[PBE] Cu2InGaSe4 [I-4], -3% biaxial strain in the (001) plane: relative change in the (001) interplanar spacing = 3.628 %
[HSE06@PBE] W2MoS6, sheet: E_vac − E_VBM = 5.97 eV
[rVV10] Ge2Sb2O5 [P-3m1]: density of states at the Fermi level = 0.094 states/eV per atom
[r2SCAN] TiVMnFe [P4mm, No. 99] (remark: doubtful): D(E) averaged from about 0.2 eV below to about 0.2 eV above E_F = 0.213 states/eV per atom
[PW91] HfSeTe, sheet: E_vac − E_VBM = 4.90 eV
[PBE] LaPd2Si2 [I4/mmm, No. 139], on the lattice of LaMn2Si2: avg. NN distance r_NN = 2.574 angstrom, mean distance d_avg of the 4 nearest atoms from the Pd site = 2.473 angstrom
[SevenNet-0 (machine-learned potential)] Au5Pb2O6 [P-31m]: formation energy = -0.34 eV atom⁻¹
[r2SCAN] Cs2GeSe3 [C2/m, No. 12]: m_h* (harmonic average over directions) = 1.683 mₑ